Within r2SCAN, an O atom (bonded to 2 In and 1 Ga; 3.44 Å from the defect) at an O vacancy holding two H (charge +2; as one H on metal and a hydroxyl; the missing O was bonded to 2 In and 1 Zn; nearest metals In at 2.0 Å, Zn at 2.5 Å, Zn at 2.8 Å, Zn at 3.7 Å and Ga at 4.0 Å) in low-density amorphous InGaZnO4 (4.75 g/cm³) (remark: not checked against measurements; a learned potential made the glass; includes a lasting rearrangement of the glass; without the cell's charged background, about 0.2 eV higher per unit of positive charge; with the core hole its sign may differ) is found to have an initial-state O 1s binding-energy shift (relative to its element's mean in the defect-free film) of 0.91 eV and an initial-state O 1s binding-energy shift (relative to the same atom without the defect) of 0.46 eV.